TASK run on LiAgIn2Se4 (space group I-4) finished: calculated energy band gap = 2.04 eV
SCAN run on Hf2WSi3C6 (space group P3m1) finished: density of states within about 0.4 eV of the Fermi energy = 0.182 states/eV per atom
GGA-PBEsol run on MgHg3Se4 (space group Pc) finished: atomic volume = 28.3 Å^3/atom
HSE run on Sr2HfPtO6 (space group C2/m), at 20 GPa finished: distance from Sr to its farthest first-shell neighbor = 3.149 angstrom, relative change in volume ΔV/V0 = -8.490 %
rVV10 run on TaNb5C3S6 (space group Cm) finished: ΔHf = -0.98 eV atom⁻¹
HSE12 run on Pt2GeSn (space group Pmma) finished: density of states within about 0.4 eV of the Fermi energy = 0.305 states/eV per atom
SevenNet-l3i5 (machine-learned potential) run on SrCaS2O8 (space group R-3) finished: C44 = 29.72 GPa, polycrystalline Poisson's ratio ν (Hill average) = 0.304, polycrystalline longitudinal elastic wave velocity vl = 4.799 km/s, vt (polycrystal) = 2.548 km/s, Debye temperature from elastic constants = 356.6 K
RPA@r²SCAN run on tin selenide (space group Imm2) (remark: doubtful: it includes the strain energy of another functional's geometry) finished: ΔHf = -0.40 eV atom⁻¹ [expt.: SnSe (SOL-B): formation enthalpy -22.6 kcal/mol, or -0.49 eV/atom (298 K)]
HSE06+D3(BJ) run on NbReSe4 (space group Pm) finished: ΔHf = -0.81 eV atom⁻¹
optB88-vdW run on BaAg2MnS4 (space group I222), +1.5% [001]/[100] shear strain finished: density of states within about 0.2 eV of the Fermi energy = 0.371 states/eV per atom, near-EF spin polarization = 87.33 %, largest on-site spin moment = 2.942 μ_B
GGA-PBEsol run on zinc gallate spinel, biaxially strained by +1% in the (001) plane finished: atomic volume = 10.5 Å^3/atom
mBEEF run on carbon diselenide (space group Cmce), at p = 3 GPa finished: calculated direct gap Eg,dir = 1.800 eV
GGA-PBEsol run on YbNi2As2 (space group I4/mmm), +2% equibiaxial strain in (100), other strain components zero (remark: doubtful: the average over energy may be far from the value at the Fermi level itself, and can even change the other way) finished: density of states within about 0.2 eV of the Fermi energy = 1.028 states/eV per atom
SevenNet-0 (machine-learned potential) run on K2AgCl (space group Cmcm) (remark: doubtful: it relaxed to a cell whose proportions differ from the given one's by over 8%) finished: bulk modulus = 10 GPa
r²SCAN run on magnesium iron hydride (space group Fm-3m), +6.75% [110]/[001] shear strain (remark: doubtful) finished: frequency of the lowest Γ-point optical mode (negative values denote imaginary frequencies) = 103.6 1/cm
HSE run on Cr4Zn2CAs (space group P-3m1) (remark: doubtful: the cell isn't fully relaxed) finished: density of states within about 0.2 eV of the Fermi energy = 0.351 states/eV per atom, near-EF spin polarization = -14.32 %, largest on-site spin moment = 3.956 μ_B
r²SCAN run on BeZn4Se3Te2 (space group Imm2) finished: effective mass of electrons = 0.15 mₑ
r²SCAN run on In4Ga2AlAs7 (space group C2), biaxially strained by +0.8% in the (001) plane finished: calculated direct gap Eg,dir = 0.500 eV
GGA-PBEsol run on Cr3Fe5 (space group Cmmm) (remark: doubtful) finished: calculated energy band gap = 0.00 eV
r²SCAN+rVV10 run on HfZrSe10 (space group Amm2), biaxially strained by -2.4% in the (001) plane finished: strain energy Es = 12.72 meV atom⁻¹, average in-plane stress (σxx + σyy)/2 (tensile > 0) = -3.390 GPa
rev-vdW-DF2 run on hexagonal Ge2Bi2Te5 (space group P-3m1) finished: directional harmonic mean hole mass ⟨1/mh*⟩⁻¹ = 0.088 mₑ
MS0 run on niobium phosphide (space group Pnma) (remark: doubtful: it includes the strain energy of another functional's geometry) finished: ΔHf = -0.68 eV atom⁻¹
M06-SX run on Ba2UCrO6 (space group Fm-3m) (remark: doubtful) finished: calculated energy band gap = 5.08 eV
SCAN run on Ge7Si5 (space group Pm) finished: calculated energy band gap = 0.58 eV